Within HISS, a Pd substitutional on Au (site 3 of 3) in La2Au4CuGa3 intermetallic (P-4m2) (25% Pd) is found to have an average DOS within approximately ±0.4 eV of the Fermi level of 0.441 states/eV per atom. Si substituting for Pt in Pt3Al (Pm-3m) (16.7% Si) was studied in PBEsol+SOC, where its average DOS within approximately ±0.4 eV of the Fermi level equals 0.416 states/eV per atom. Within r2SCAN, MgMoPt6 intermetallic (P4/mmm) is found to have an average DOS within approximately ±0.4 eV of the Fermi level of 0.653 states/eV per atom. Within PBEsol, a Zr substitutional on W (site 3 of 4) in tungsten titanium molybdenum silicide (W2TiMoSi4) (Pmm2) (1 in 8) is found to have an average DOS within approximately ±0.4 eV of the Fermi level of 0.511 states/eV per atom.